DFT results

FeMn3Ni3 in R3m / PET-OMat-S (machine-learned potential) / stiffness matrix element C44 92.10 GPa / isotropic Poisson ratio (VRH) 0.221 / polycrystalline P-wave velocity 5.741 km/s / transverse acoustic velocity v_T in polycrystalline form 3.438 km/s / Debye temperature derived from elastic moduli 513.5 K
MgScZn in P4/nmm / PET-OMat-S (machine-learned potential) / stiffness matrix element C44 51.43 GPa / isotropic Poisson ratio (VRH) 0.238 / polycrystalline P-wave velocity 5.109 km/s / transverse acoustic velocity v_T in polycrystalline form 2.997 km/s / Debye temperature derived from elastic moduli 363.1 K